First-principles data

reaction Ir(MeCp)(chd)* → Ir(cyclo[CH2CHCHCHCHCH])(MeCp)* + H* on Ir(111) precovered with 5.6 CO per nm², 1.61 nm² cell, chd: 1,3-cyclohexadiene by rev-vdW-DF2 -> C-H distance in the transition state (breaking bond) 1.45 Å, magnitude of the transition state's imaginary frequency (rigid slab) 500 cm-1, net Bader charge on the adsorbate in the transition state 0.67 e, zero-point correction to the forward barrier -0.11 eV